Computed values

[r2SCAN+rVV10] sodium chromium phosphide (NaCrP) (space group P4/nmm): formation energy = -0.48 eV/atom
[hybrid DFT (HSE06)] Ba2YF7 (space group C2/c): calculated band gap = 9.21 eV